HfSnPt2Se8 (P2/m), -1.5% (001) biaxial strain
functional: HSE
theoretical band gap: 0.96 eV

Sr2ZnO2I2 (C2/m)
functional: DFT-LDA
remark: without LO-TO splitting
highest zone-center phonon: 663 cm⁻¹